Cd3Zn4S7 [R3m] / r²SCAN / electron effective mass m* 0.18 mₑ
Ba2SbCl [R-3m] / rSCAN / electron effective mass m* 0.43 mₑ
NaTl2TaO4 [Cm] / PBEsol (remark: doubtful) / electron effective mass m* 0.61 mₑ
GaCsRbF$_5$ [Pmmm, no. 47] / PBEsol+D3 / electron effective mass m* 0.58 mₑ
KCsTe [P4/nmm, no. 129] / LDA / electron effective mass m* 0.24 mₑ
SnB$_2$ZrS$_3$O$_3$ [P1, no. 1] / PBEsol / electron effective mass m* 1.40 mₑ
Sr2AlGeP [P21/m] / HSE06 / electron effective mass m* 0.38 mₑ
InGa2P2As [Imm2] / r²SCAN / electron effective mass m* 0.09 mₑ